Simulation summary

NbAsO₅(100) slab (P4/n), 6.6 Å thick layer by optB86b-vdW (remark: doubtful: it includes the strain energy of another functional's geometry) => surface energy σ 1.0 J/m2
Sr₂N₂F (C2/c) by DFT-PBEsol => V/N 17 A^3/atom
Pb₃MgS₄ (R3̄m), neutral S monovacancy (next to 6 Pb), 32-atom simulation cell, with respect to the elemental phases by DFT (LDA) => E_f 2.3 eV
SnGe₃Te₄ (Pm) by DFT-HSE06 => theoretical widest DOS gap near the Fermi level EF 0.568 eV, theoretical E_gap (HOMO-LUMO) 0.568 eV
AlMn₄C₂As (P6̄m2) by DFT-r2SCAN => N(E) within ~0.4 eV of EF 0.445 states/eV per atom, spin polarization ratio near the Fermi energy -20.09 %, maximum site-projected spin moment 2.443 μB
Ta₃Hf₂Si₄(010) slab (P2₁/c), 10.2 Å thick layer by r²SCAN+SOC => work function 3.7 eV
PtMnGe(112̄0) slab (P6̄m2), 4.2 Å thick layer by PBEsol+DMFT => largest long-lived d-shell local moment in the paramagnetic state 3.857 μB, maximum equal-time d-shell moment 3.960 μB
InSc₂Mg(110) slab (Pmmm), 7.7 Å thick layer by SG4 => work function 3.9 eV
Sn₂AuSb(112̄0) slab (R3m), 4.1 Å thick layer by DFT-r2SCAN => N(E) within ~0.2 eV of EF 0.421 states/eV per atom
BaNiGe (P4/nmm), (100) surface, 10.3 Å film by DFT (LDA) (remark: doubtful: it includes the strain energy of another functional's geometry) => surface energy σ 0.9 J/m2
Nb₂Ta₂C₃ (R3̄m) by DFT-PBEsol (remark: without LO-TO splitting) => maximum zone-center phonon frequency (no LO-TO splitting) 680 cm-1
Ca4Au2Ge (R-3m), (0001) surface, 16.5 Å film by DFT-PBEsol => work function 2.6 eV
AlAgPtRu (F4̄3m), neutral Al antisite on the Ag site, simulation box of 32 atoms by DFT-r2SCAN => average outward breathing displacement of the defect's nearest neighbours -0.109 Å, largest host-atom relaxation distance 0.142 Å
RbBi2Br7 (P-1), (010) surface, 9.1 Å film by DFT-PBEsol => surface energy σ 0.0 J/m2
Zn₇Pt₄Ca₃ (P1̄), Al-for-Zn substitution (next to 3 Pt and 5 Zn), 1-in-14 replacement by DFT-HSE06 => N(E) within ~0.4 eV of EF 0.326 states/eV per atom
CoK₅SeO₂ (P4/mmm), neutral O monovacancy, simulation box of 36 atoms by DFT-HSE06 (remark: doubtful: the run may have ended in a false, metastable or unconverged electronic or spin state) => theoretical widest DOS gap near the Fermi level EF 1.569 eV, theoretical E_gap (HOMO-LUMO) 0.000 eV